In2PAs (space group P-4m2) was studied in HSE06, where its calculated smallest direct gap equals 0.963 eV.